Computed values

amorphous Al2O3 with 7.2 OH per nm², inhibitor layer of ethanol (bound by EtOH + OH* → C2H5O* + H2O), 1.11 nm² cell | ωB97M-V//r²SCAN+rVV10 (remark: r2SCAN+rVV10 missed its lab check on layers' densities and losses; one patch of a glass that a learned potential made; the slab has a lower form) | reaction energy per added molecule (from 5.4 to 6.3 per nm²): 0.28 eV
anatase-type TiO2 with a clean exposed (101) plane, ordered monolayer of the phosphonic acid C12H11O3P (R-PO(OH)2 → RPO3H* + H*, R = biphenyl-4-yl, H* on a surface anion) | BEEF-vdW on rev-vdW-DF2 geometries (remark: not checked against measurements; a small difference, which magnifies errors) | reaction energy per added molecule (on going from 2.58 to 3.45 per nm², negative if favourable): -2.5 eV
a-HfO2 with a surface OH coverage of 6.7 per nm², inhibitor layer of phenylphosphonic acid (bound by PhPO3H2 + OH* → PC6H5O3* + H* + H2O), 1.19 nm² of surface per supercell | rev-vdW-DF2//r²SCAN+rVV10 (remark: r2SCAN+rVV10 missed its lab check on layers' densities and losses; one patch of a glass that a learned potential made; the first product reacted further) | reaction energy per added molecule (from 0 to 0.8 per nm²): -1.65 eV | reaction energy per added molecule (from 0.8 to 1.7 per nm²): -1.69 eV | reaction energy per added molecule (from 1.7 to 2.5 per nm²): -1.78 eV | reaction energy per added molecule (from 2.5 to 3.3 per nm²): -0.85 eV | reaction energy per added molecule (from 3.3 to 4.2 per nm²): 0.06 eV
bare Cu(100) substrate, ordered monolayer of the carboxylic acid C7H6O2 (R-COOH → RCOO* + ½ H2, R = phenyl) | BEEF-vdW on rev-vdW-DF2 geometries (remark: not checked against measurements; a small difference, which magnifies errors) | reaction energy per added molecule (on going from 3.94 to 4.51 per nm², negative if favourable): -1.2 eV | reaction energy per added molecule (on going from 4.51 to 5.26 per nm², negative if favourable): 0.3 eV
pristine C54-TiSi2(001), inhibitor layer of butanethiol (bound by BuSH → C4H9S* + H*), 1.57 nm² of surface per supercell | r²SCAN+rVV10 (remark: this method missed its lab check on layers' densities and losses; the slab has a lower form) | reaction energy per added molecule (from 0 to 0.6 per nm²): -2.12 eV | reaction energy per added molecule (from 0.6 to 1.3 per nm²): -2.22 eV | reaction energy per added molecule (from 1.3 to 1.9 per nm²): -2.19 eV | reaction energy per added molecule (from 1.9 to 2.6 per nm²): -2.01 eV | reaction energy per added molecule (from 2.6 to 3.2 per nm²): -1.77 eV | reaction energy per added molecule (from 3.2 to 3.8 per nm²): -1.86 eV
bare TiN(100), ordered monolayer of the thiol C8H18S (R-SH → RS* + ½ H2, R = octyl) | optB88-vdW on rev-vdW-DF2 geometries (remark: not checked against measurements; a small difference, which magnifies errors) | reaction energy per added molecule (on going from 3.20 to 3.74 per nm², negative if favourable): -2.3 eV | reaction energy per added molecule (on going from 3.74 to 4.48 per nm², negative if favourable): -2.4 eV
clean molybdenum (110) surface, inhibitor layer of isopropanol (bound by iPrOH → C3H7O* + ½ H2), 1.54 nm² of surface per supercell | rev-vdW-DF2//r²SCAN+rVV10 (remark: r2SCAN+rVV10 missed its lab check on layers' densities and losses) | reaction energy per added molecule (from 0 to 0.7 per nm²): -1.96 eV | reaction energy per added molecule (from 0.7 to 1.3 per nm²): -1.95 eV | reaction energy per added molecule (from 1.3 to 2 per nm²): -1.88 eV | reaction energy per added molecule (from 2 to 2.6 per nm²): -1.82 eV | reaction energy per added molecule (from 2.6 to 3.3 per nm²): -1.48 eV
amorphous SiO2 with 4.1 OH per nm², inhibitor layer of 1,2,4-triazole (bound by triazole + OH* → C2H2N3* + H2O), 1.45 nm² cell | r²SCAN+rVV10 (remark: this method missed its lab check on layers' densities and losses; one patch of a glass that a learned potential made; the full layer is unfavourable at 200 °C and 100 Pa; the slab has a lower form; this layer may not form) | reaction energy per added molecule (from 2.8 to 3.4 per nm²): 0.70 eV | reaction energy per added molecule (from 3.4 to 4.1 per nm²): 1.52 eV
bare Pt(111), inhibitor layer of ethanol (bound by EtOH → C2H5O* + ½ H2), 1.67 nm² cell | rev-vdW-DF2//r²SCAN+rVV10 (remark: r2SCAN+rVV10 missed its lab check on layers' densities and losses) | reaction energy per added molecule (from 0 to 0.6 per nm²): -0.52 eV | reaction energy per added molecule (from 0.6 to 1.2 per nm²): -0.62 eV | reaction energy per added molecule (from 1.2 to 1.8 per nm²): -0.67 eV | reaction energy per added molecule (from 1.8 to 2.4 per nm²): -0.38 eV | reaction energy per added molecule (from 2.4 to 3 per nm²): -0.48 eV | reaction energy per added molecule (from 3 to 3.6 per nm²): -0.53 eV
clean ruthenium (0001) surface, inhibitor layer of 1-hexene (bound by BuCHCH2 → C6H11* + ½ H2), 1.57 nm² of surface per supercell | r²SCAN+rVV10 (remark: this method missed its lab check on layers' densities and losses; the full layer's count is a toss-up) | reaction energy per added molecule (from 3.8 to 4.4 per nm²): -1.06 eV | reaction energy per added molecule (from 4.4 to 5.1 per nm²): -0.29 eV
bare monoclinic ZrO2(-111), ordered monolayer of the thiol C12H10S (R-SH → RS* + H*, R = biphenyl-4-yl, H* on a surface anion) | BEEF-vdW on rev-vdW-DF2 geometries (remark: not checked against measurements; a small difference, which magnifies errors; at one density or more, protons moved, so the layer isn't quite the equation's product) | reaction energy per added molecule (on going from 2.25 to 4.51 per nm², negative if favourable): -0.4 eV
bare W(110) substrate, ordered monolayer of the alcohol C18H38O (R-OH → RO* + ½ H2, R = octadecyl) | optB88-vdW on rev-vdW-DF2 geometries (remark: not checked against measurements; a small difference, which magnifies errors) | reaction energy per added molecule (on going from 3.54 to 4.04 per nm², negative if favourable): -3.1 eV | reaction energy per added molecule (on going from 4.04 to 4.72 per nm², negative if favourable): -3.4 eV
bare Co(0001) substrate, ordered monolayer of the amine C12H27N (R-NH2 → RNH2*, R = dodecyl) | rev-vdW-DF2 (remark: not checked against measurements; a small difference, which magnifies errors) | reaction energy per added molecule (on going from 3.81 to 4.76 per nm², negative if favourable): -1.6 eV | reaction energy per added molecule (on going from 4.76 to 5.44 per nm², negative if favourable): -1.1 eV
β-Si3N4(0001) (6.0 OH/nm², 6.0 NH/nm²), ordered monolayer of the silanetriol C12H12O3Si (O-H* + R-Si(OH)3 → O-Si(OH)2R* + H2O, R = biphenyl-4-yl) | r²SCAN+rVV10 on rev-vdW-DF2 geometries (remark: not checked against measurements; the silanes aren't cross-linked; a small difference, which magnifies errors) | reaction energy per added molecule (on going from 2.00 to 4.00 per nm², negative if favourable): -0.7 eV
bare Cu2O(111) surface, ordered monolayer of the phosphonic acid C6H7O3P (R-PO(OH)2 → RPO3H* + H*, R = phenyl, H* on a surface anion) | optB88-vdW on rev-vdW-DF2 geometries (remark: not checked against measurements; a non-stoichiometric surface may be more stable; a small difference, which magnifies errors; at one density or more, not every molecule is bonded to the surface; at one density or more, protons moved, so the layer isn't quite the equation's product; at one density or more, includes a rearrangement of the surface) | reaction energy per added molecule (on going from 3.23 to 4.84 per nm², negative if favourable): -2.0 eV
pristine m-WO3(001), ordered monolayer of the carboxylic acid C9H18O2 (R-COOH → RCOO* + H*, R = octyl, H* on a surface anion) | BEEF-vdW on rev-vdW-DF2 geometries (remark: not checked against measurements; a small difference, which magnifies errors; at one density or more, protons moved, so the layer isn't quite the equation's product) | reaction energy per added molecule (on going from 1.84 to 3.69 per nm², negative if favourable): -1.4 eV